elementary step NH3* → NH2* + H* on Rh(111) precovered with 1.3 cyclopentadienyl groups per nm², simulation cell of 1.57 nm² in the surface plane by rev-vdW-DF2 (remark: this method missed its lab check on clean surfaces' barriers; the clean surface's cell may differ in width) → transition-state energy relative to that on the clean surface, both referenced to the gas phase 0.11 eV
AlOF in the amorphous phase, reaction Al* + 3 F* + 3 Sn(acac)2(g) → Al vacancy + Al(acac)3(g) + 3 SnF(acac)(g) at a top Al atom (originally bonded to 4 F and 2 O), 1.39 nm² cell of a rebuilt version of the surface by HSE06-D3(BJ)//r²SCAN+rVV10 (remark: r2SCAN+rVV10 missed its lab check on which materials etch; one site of one small amorphous model) → net reaction energy per atom removed 3.42 eV
amorphous InGaZnO4 (cooled at 270 K/ps), In atom (bonded to 6 O; to 5 O without the defect; 3.02 Å from the defect) at interstitial H (charge -1; as a hydroxyl; nearest metals Zn at 2.5 Å, In at 2.7 Å, Ga at 2.9 Å, In at 3.0 Å and In at 3.0 Å) by LAK on r²SCAN geometries (remark: such values missed their lab check, which had only other elements; a learned potential made the glass; it may ionize in a larger cell; metals trap two of the electrons, and in HSE06 such forms are almost never as stable as charge +1; the sign means little, as η is near 1) → ¹¹⁵In quadrupolar coupling constant C_Q 243 MHz
monoclinic HfO2, F_O-H_i associate, charge 0, on the O site with 3 Hf at 2.04 to 2.14 Å, atom: O with 4 Hf at 2.07 to 2.27 Å, 3.9 Å from the defect by PBEsol ΔSCF on r²SCAN geometries (remark: such values missed their lab check) → O 1s BE shift referenced to the same crystallographic site in the pristine host 0.26 eV, O 1s XPS chemical shift vs. the mean of all oxygen sites in the defect-free crystal 0.50 eV
slab of Si(100)-(2×1) with each dimer atom capped by one Cl and 3.4 caps per nm² subsequently exchanged for F, recoil ejection of SiF from the surface, SiF group with 3 Si–Si bonds to the solid and its Si at 1.93 Å below the outermost atom, launched as a whole with 8.091 eV along the outward normal, 1.18 nm² surface cell, T = 0 K, single trajectory by r²SCAN molecular dynamics → restoring force on the SiF group at t = 9.19 fs 3.52 eV/Å, restoring force on the SiF group at t = 19.33 fs 4.75 eV/Å, restoring force on the SiF group at t = 31.72 fs 2.38 eV/Å, restoring force on the SiF group at t = 47.55 fs 0.93 eV/Å, restoring force on the SiF group at t = 66.97 fs 1.04 eV/Å, restoring force on the SiF group at t = 85.9 fs 0.98 eV/Å
hydrogenated amorphous carbon (a-C:H) with 36% H (modelled as C96H54), one CO molecule, at one cell's bottleneck, in a ring of 21 C atoms, centred 1.32 Å from the nearest atom of the undisturbed glass, closest contact O to H 2.03 Å by rev-vdW-DF2 on r²SCAN+rVV10 geometries (remark: not checked against measurements; the glass is a bond-switching model; for the intact gas, which may also react with the glass) → bottleneck energy of the easiest permeation path through the glass, relative to the permeant in vacuum 1.27 eV, activation energy for diffusion, from the most stable site to the top of the easiest path through the glass 1.65 eV
third transition state in the aqueous cleavage of the Si-O bond of Si(OSiH3)(OH)F-OSiH3 (a cluster model of SiO2) by HF with H3O⁺, 3 further explicit waters, etchant at 1 mol/L, its parts already together, associative path; at this point: Si-O breaks by B3LYP-D4/C-PCM → r(Si–O_leaving) 2.241 Å, imaginary-mode frequency ν_i (magnitude) 147 cm^-1
cyclopentadienyl (Cp) adlayer on Al/Ni-terminated NiAl(110), simulation cell of 1.64 nm² in the surface plane by r²SCAN+rVV10//rev-vdW-DF2 (remark: not checked against measurements) → average formation energy per adsorbed species at 5.5 per square nanometre, relative to CH4 and H2 in the gas phase 7.09 eV